{"compound": "amorphous-phase Ga₂O₃", "system": "Ga atom (neighbours O at 1.87, 1.88, 1.91 and 2.05 Å; nearest metal Ga at 2.75 Å; 1.94 Å from the defect) at an O vacancy holding one H (charge 0; as H on metal; the missing O was bonded to 3 Ga; nearest metals Ga at 1.8 Å, Ga at 1.9 Å, Ga at 2.1 Å, Ga at 3.1 Å and Ga at 3.3 Å)", "method": "HSE06 on r²SCAN geometries", "remark": "not checked against measurements; a learned potential made the glass; this method's Ga and In couplings were 30 to 70% too small in two measured radicals; the isotropic part lacks core polarization; this form is never the stable one in HSE06", "A_iso(⁶⁹Ga) [MHz]": 880, "smallest-magnitude principal value of the ⁶⁹Ga hyperfine tensor [MHz]": 846, "principal ⁶⁹Ga hyperfine coupling constant of intermediate magnitude [MHz]": 849, "principal value of A(⁶⁹Ga) with the largest magnitude [MHz]": 946}